{"compound": "PbSiC2", "space_group": "#186", "system": "(11-20) face, 8.5 Å thick film", "method": "SevenNet-l3i5 (machine-learned potential)", "surface energy [J/m2]": 0.8}
{"compound": "chalcostibite CuSbS2", "space_group": "Pnma", "system": "(010) surface, 9.6 Å film", "method": "DFT-PBE", "surface energy [J/m2]": 0.2}